| Formula | Space group | Functional | G [GPa] | Young's modulus of elasticity [GPa] | measured |
|---|---|---|---|---|---|
| RbAgPo | Pnma | r²SCAN+rVV10 | 15.8 | 40.4 | - |
| Cs2HgGeTe4 | I-42m | r²SCAN+rVV10 | 9 | 24 | - |
| PdCu6Zn | P4/mmm | r²SCAN | 57 | 153 | - |
| HfGeTe | P4/nmm | r²SCAN | 33 | 79 | - |
| EuCr2Os4Si2 | I4/mmm | r²SCAN | 111 | 278 | - |
| beryllium orthosilicate | Cmmm | r²SCAN | 94 | 245 | Be2SiO4 (phenacite, R-3): shear modulus = 98.9 GPa (single crystal, 298 K, isotropic average) |
| VSiO(PO4)2 | P4/ncc | r²SCAN+U | 48.1 | 100 | - |
| Rb3BiBr6 | P21/c | r²SCAN+rVV10 | 5 | 12 | - |